Sr2MgWO6 (I4/m), gap: HSE06, wavelength: 589, thickness: 500 / r²SCAN / theoretical Kane energy E_P of the lowest direct interband transition: 0.00 eV
yttrium oxyselenide (Y2O2Se) (P-3m1) / DD-r2SCANH with spin-orbit coupling / bandgap difference (lowest direct − fundamental, DD-r2SCANH): 0.24 eV
Ga2SnTe (I-42d) / r²SCAN / max. principal κ_L (300 K, BTE, r2SCAN): 9.18 W m⁻¹ K⁻¹
ordered Mg0.75Cd0.25O (Cmmm) / HSE / E_form: -2.28 eV per atom
Ir7Lu (Fm-3m) / r2SCAN, for the best-conducting or the mean polarisation / lowest plasmon energy for the most conductive or the average polarisation: 14.08 eV
ordered Sr0.25Ca0.75Si (Pmm2) / r²SCAN / phonon-limited resistivity at 300 K along the most conductive direction (r2SCAN): 30.36 μΩ-cm
CdGeO3 (C2/c) / r2SCAN+rVV10 / conduction-band density of states effective mass: 0.28 m_0 / hole DOS mass: 4.70 m_0 / minimum energy separation to the next conduction band for states near the CBM: 3.25 eV / smallest principal value of the conduction-band effective mass tensor: 0.26 m_0 / electron effective mass in the heaviest direction: 0.30 m_0 / splitting between the spin-up and spin-down conduction band minima: 0.00 eV
Fe3Pd4 (C2/m) / r²SCAN / ⟨ε_2^inter⟩ (λ = 800–2500 nm): 42.0 / ⟨σ_abs⟩/V over the 700–1350 nm band for a small sphere in H₂O: 4.4 μm² per μm³ / ⟨σ_abs⟩/V over the 400–700 nm band for a small sphere in H₂O: 14.7 μm² per μm³
ordered ScSe0.8S0.2 (R-3m) / r²SCAN / magnetic moment: 0.00 Bohr magnetons per atom
LaNaNb4O12 (I4/mmm) / r2SCAN+rVV10 / E_form: -3.04 eV per atom
CdInPS (Pmn21) / r²SCAN / G: 25 GPa / elastic modulus: 65 GPa
Hf3Si2(301) surface (P4/mbm) / r2SCAN+rVV10 / surface formation energy: 2.57 J m⁻²
Sr3Ag (Cmcm) / r²SCAN / E_form: -0.14 eV per atom
LiPaPd6 (P4/mmm) / r²SCAN / E_form: -0.66 eV per atom
Nb6RbSe8 (P-3) / r2SCAN+rVV10 / mean atomic volume: 20.8 Å³ per atom
CoCuN2Sr2 (Pmmm) / Boltzmann equation in r2SCAN / mode-averaged phonon linewidth normalized by frequency at 300 K with the r2SCAN meta-GGA: 1.1 %
germanium diselenide (GeSe2) (I-42d) / a calculation of effective masses (r2SCAN on HSE06's structure, without spin-orbit coupling) / energy separation between the highest and second-highest valence bands at the VBM k-point: 0.37 eV
Hf3MgN4 (Pm-3m) / r²SCAN / phonon-limited resistivity at 300 K along the most conductive direction (r2SCAN): 16.17 μΩ-cm / ρ_max/ρ_min over crystal directions in r2SCAN: 1.00 / phonon-limited resistivity at 77 K from the Ziman formula (r2SCAN): 1.96 μΩ-cm / r2SCAN relative temperature coefficient of the electron-phonon resistivity, d(ln ρ)/dT, at 300 K: 0.425 % per K / Drude relaxation time at 300 K (r2SCAN): 6.7 fs / Drude plasma frequency calculated with r2SCAN: 6.70 eV
β-silver orthovanadate / the Bethe-Salpeter equation for an X-ray absorption spectrum (on r2SCAN's bands) / X-ray absorption cross section at the first maximum of the oxygen K edge from the Bethe–Salpeter equation: 1.91 Mb
Gd2MoO6 (C2/c) / r2SCAN+U / r2SCAN+U BTE phonon MFP at 50% thermal conductivity accumulation at 300 K: 26.2 nm / 4-phonon to total scattering rate ratio τ_4ph⁻¹/τ_tot⁻¹ for heat-carrying modes (phonon BTE, r2SCAN+U, 300 K): 4.7 % / r2SCAN+U isotope effect P = κ_pure/κ_nat − 1 on the lattice thermal conductivity at 300 K: 0.35 %
HfZrN2 (R-3m) / GGA-PBEsol / magnetic moment: 0.00 Bohr magnetons per atom
Ca11Au4In9 (Cmmm) / r2SCAN, with independent particles / imaginary part of the film's refractive index at 365 nm: 2.40 / index of refraction of the film at 365 nm: 1.72
P2TeSe2 (C2/m) / HSE / theoretical minimum direct energy gap: 1.21 eV
Ca2RuGe2 (C2/m) / r2SCAN+rVV10 / E_form: -0.63 eV per atom
C3Ho2Re2 (C2/m) / Meep, on r2SCAN / dense-line contrast of the mask: 95.6 % / mask's best-focus shift between two pitches: 5.5 nm
Au2GaInO4 (P-3m1), temperature: 600, bands: hse06, doping: 21 / Boltzmann transport at a constant relaxation time (r2SCAN's bands fitted to HSE06's, with spin-orbit coupling) / peak thermoelectric power factor (PF) for holes at 600 K with a constant relaxation time of 10 fs: 90.5 μW/(cm K²) / peak thermoelectric power factor (PF) for holes along the most favourable axis at 600 K with a constant relaxation time of 10 fs: 128.7 μW/(cm K²) / ratio of the maximum p-type power factor along the best axis to the worst-axis power factor at the same carrier concentration and 600 K: 9.1
hexagonal indium manganite (P63cm) / HSE (remark: without scattering by spins) / κ_ph(300 K) along a from HSE06 Boltzmann transport calculations: 4.55 W m⁻¹ K⁻¹ / HSE06-BTE κ_l ∥ b at 300 K: 4.55 W m⁻¹ K⁻¹ / lattice thermal conductivity along the c axis at 300 K (BTE, HSE06): 6.55 W m⁻¹ K⁻¹ / direction-averaged LTC in the isotopically pure limit at 300 K (phonon BTE at the HSE06 level): 5.23 W m⁻¹ K⁻¹ / κ_L along the highest-κ_L direction (BTE, HSE06, 300 K): 6.55 W m⁻¹ K⁻¹
Ga2S5 (C2/m) / rev-vdW-DF2 / density: 3.33 g/cm^3 / signed distance to the hull of all other phases (positive above): 114 meV atom⁻¹
Ba2CoCu2O7Y (Pmmm) / r²SCAN / minimum ħω_p over polarizations: 0.20 eV / middle principal plasma frequency normalised by the highest: 0.75 / solar-weighted absorptance of a planar surface: 64 % / visible light transmittance of a film 10 nm thick: 78 % / negative of the ratio of the real to the imaginary part of the permittivity at 633 nm: 0.00 / reflectance at 633 nm: 26 %
wurtzite zinc sulfide (P63mc) / Boltzmann equation in the hybrid HSE06 / relative coherence contribution to the lattice thermal conductivity at 300 K (BTE, HSE06): 0.20 % / ratio of largest to smallest principal lattice thermal conductivity at 300 K from the phonon Boltzmann equation at the HSE06 level: 1.03 / smallest principal value of the lattice thermal conductivity tensor at 300 K (HSE06): 35.5 W m⁻¹ K⁻¹ / average phonon broadening relative to mode frequency at 300 K from the BTE with the HSE06 hybrid functional: 1.92 % / average κ_L at 300 K (HSE06, BTE): 35.85 W m⁻¹ K⁻¹ [experiment: ZnS (F-43m): thermal conductivity = 27 W/(m K) (m-ZnS grade)]
CsCl-type cadmium oxide / r²SCAN / theoretical band gap E_g: 0.00 eV [experiment: CdO (rocksalt, Fm-3m): band gap = 0.84 eV (300 K, indirect)]
Ag2CaGeS4 (P-42m) / strained cells' stresses (r2SCAN) / longitudinal (P-wave) modulus fed into AMSET: 66 GPa